DFT results

Task: estimate the HSE06 + Boltzmann transport with a constant mean free path result for orthorhombic YNiGa [#62] (r2SCAN structure, axes b < a < c) (remark: the same calculation in r2SCAN missed its lab check).
Answer: apparent carrier concentration from the magnitude of the mean Hall coefficient at 295 K 2.13 ×10²² cm⁻³ and Hall mobility μ_H at 295 K per nanometer of mean free path 1.79 cm2/V·s

Q: What does DFT (r2SCAN) give for a Ga atom (with a share of the trapped electrons; neighbours O at 1.89, 1.90 and 1.91 Å; nearest metal Zn at 2.46 Å; 2.65 Å from the defect) at interstitial H (charge -1; as a hydroxyl; nearest metals In at 2.6 Å, Zn at 2.6 Å, Ga at 2.7 Å, In at 2.7 Å and In at 2.7 Å) in amorphous InGaZnO4 (remark: not checked against measurements; a learned potential made the glass; metals trap two of the electrons, and in HSE06 such forms are almost never as stable as charge +1; without the cell's charged background, about 0.2 eV higher per unit of positive charge; with the core hole its sign may differ)?
A: The initial-state Ga 1s core-level shift (CLS) from the mean Ga binding energy in the defect-free film is 0.10 eV and the defect-induced initial-state shift in the Ga 1s binding energy of the same atom is 0.21 eV.

Task: estimate the LAK on r²SCAN geometries result for an O atom (bonded to 2 In and 1 Ga; 3.21 Å from the defect) at an O vacancy (charge 0; the missing O was bonded to 3 In; nearest metals In at 2.0 Å, In at 2.1 Å, In at 2.3 Å, In at 2.9 Å and Zn at 3.2 Å) in amorphous In-Ga-Zn-O (In:Ga:Zn = 10:1:1) (remark: such values missed their lab check; a learned potential made the glass; it may ionize in a larger cell; the sign means little, as η is near 1).
Answer: nuclear quadrupole coupling constant C_Q of ¹⁷O -4.19 MHz

Task: estimate the r²SCAN on r²SCAN+rVV10 geometries result for a 180° ferroelectric domain wall lying in the (11-20) plane of wurtzite Al0.583Mg0.208Ti0.208N (the armchair inversion boundary, one random arrangement of 240 sites) (remark: not checked against measurements).
Answer: areal energy density of the domain wall 218 mJ/m² and average activation energy per unit wall area for moving a flat domain wall by one step 206 mJ/m²

Q: What does ωB97M-V//ωB97X-D3(BJ) give for the gas-phase reaction Fe(CO)(NO)2⁻ → Fe(NO)2⁻ + CO (remark: not checked against measurements; spin-contaminated)?
A: The energy of dissociation at 0 K is 1.29 eV.

Task: estimate the rev-vdW-DF2 result for the reaction Ir(C2H4)2(acac)* → Ir(CH3C(O)CC(CH3)O)(C2H4)2* + H* on Ir(211) (acac: acetylacetonate) (remark: this method puts whole depositions too far uphill).
Answer: ΔE_rxn (species adsorbed separately) -1.66 eV

Task: estimate the PBEsol ΔSCF on r²SCAN geometries result for a chlorine atom occupying a phosphorus lattice site (ClP) in cubic InP [#216] (charge +2, atom: In with 3 P at 2.51 Å and 1 Cl at 2.87 Å, 2.9 Å from the defect) (remark: such values missed their lab check, which had only other elements; one k-point can split like atoms by about 0.3 eV).
Answer: In 3d core-level binding energy shift from the defect-free crystal 0.92 eV

Task: estimate the B2GP-PLYP-D3(BJ)//ωB97X-D3(BJ) result for the gas-phase ion-pair formation e⁻ + MoO2(NEt2) → MoO(NEt2)⁺ (rearranged) + O⁻ + e⁻ (remark: not checked against measurements).
Answer: 0 K thermochemical limit for the reaction 12.09 eV